DFT results

zircon-type YAsO4 (space group I41/amd, No. 141) by DFT-PBEsol → PBEsol orientation-averaged coefficient of linear thermal expansion α at 300 K in the full quasiharmonic approximation 3.9 ppm/K, proportion of the positive thermal expansion contribution cancelled by negative-Grüneisen phonons at 300 K in PBEsol 21 %